Simulation summary

[r2SCAN-L] ordered Ba0.75Sr0.25Mg (#123), +3% strain applied along the [001] axis: density of states N(E) averaged over approximately E_F ± 0.2 eV = 0.920 states/eV per atom
[rev-vdW-DF2] beta-V2O5, ε_biax = +2% in the (001) plane, all other strains zero (remark: doubtful): electron band mass = 1.14 mₑ
[DFT-PBEsol] RbCdCl2Br (P4/mmm): average electronic part of the relative permittivity = 3.629, n_avg (long-wavelength limit, mean over directions) = 1.905
[DFT-PBEsol] CsCrTe2 (R3m), -1% biaxial strain in the (0001) plane (remark: doubtful): electron band mass = 0.33 mₑ